Simulation summary

Task: estimate the DFT (r2SCAN) result for Al6Fe5Mn (Cmmm).
Answer: formation energy from the elements -0.27 eV per atom

Q: What does r2SCAN's bands fitted to HSE06's (with spin-orbit coupling) give for ordered MgTe0.75Se0.25 (P-43m) (temperature: 300, bands: hse06, carriers: electrons, doping: 19)?
A: The SOC-included HSE06 gap of the input bands is 2.74 eV.